Simulation summary

Task: estimate the r²SCAN result for a (0001) slab of La2BeGeO6 [R-3, rhombohedral].
Answer: surface energy 0.9 J/m²